scheelite-type LiLuF₄ by r²SCAN+rVV10 -> computed band-gap energy 7.96 eV [expt.: band gap 11.0 eV (scheelite)]
BaWO4 (Cmcm) by r²SCAN -> net magnetization 0.00 Bohr magnetons per atom
Cs₂CoMn₂S₄ (C222) by r²SCAN -> formation energy -1.16 eV per atom
LiAsTe₂ (I4₁/amd) by r²SCAN+rVV10 -> formation energy -0.38 eV per atom